Computed values

When gaseous AlCl2(AsH3) (name: (arsine)dichloroaluminium) is calculated with binary-encounter-Bethe (BEB) theory on G0W0 levels//ωB97X-D3(BJ) (remark: this method missed its lab check), the peak electron-impact TICS is 15.7 Å². We ran binary-encounter-Bethe (BEB) theory on Hartree-Fock orbitals with an ωB97M-V threshold on gaseous BF3(thf) (name: trifluoro(tetrahydrofuran)boron) (remark: this method missed its lab check) and found that its peak electron-impact TICS is 14.3 Å². When gaseous SnMe3(NSi2H6) (name: (disilylamido)trimethyltin) is calculated with binary-encounter-Bethe (BEB) theory on G0W0 levels//ωB97X-D3(BJ) (remark: this method missed its lab check), the peak electron-impact TICS is 24.7 Å². When gaseous Al(tBu)2 (name: bis(tert-butyl)aluminium) is calculated with binary-encounter-Bethe (BEB) theory on G0W0 levels//ωB97X-D3(BJ) (remark: this method missed its lab check), the peak electron-impact TICS is 28.1 Å².